Computed values

BaAl$_2$HfO$_6$ (space group R32) by HSE06@PBE -> computed E$_g$ 5.04 eV
MnFe$_2$CoNi$_8$ (space group C2/m), -1% uniaxial strain along [100] by DFT (PBE) -> DOS within ~0.4 eV of E$_F$ 0.876 states/eV per atom, electron spin polarization in an energy window around E$_F$ -38.34 %, max. atomic spin moment m$_s$ 3.186 μB, elastic strain energy 0.926 meV per atom, axial stress under uniaxial loading (tensile positive) -2.655 GPa